Computed values

Within transition-state theory on RPBE with r2SCAN+rVV10's prefactor, a single adsorbed Cu atom on Cu(111) surface-alloyed with Ta to 25% of the top layer (remark: not checked against measurements; the added element's arrangement is assumed; only a scale, as the barrier is under 3 kT) is found to have a single-path hopping rate in the most favorable direction at 400 °C of 1.9e+11 s⁻¹.
a single Ru adatom on one layer of pseudomorphic Au on Ru(0001) was studied in transition-state theory on r2SCAN+rVV10 (remark: not checked against measurements; the added element's arrangement is assumed; only a scale, as the barrier is under 3 kT), where its single-path hopping rate in the most favorable direction at 25 °C equals 4.5e+11 s⁻¹, its single-path hopping rate in the most favorable direction at 100 °C equals 6.3e+11 s⁻¹, its single-path hopping rate in the most favorable direction at 250 °C equals 9.2e+11 s⁻¹ and its single-path hopping rate in the most favorable direction at 400 °C equals 1.1e+12 s⁻¹.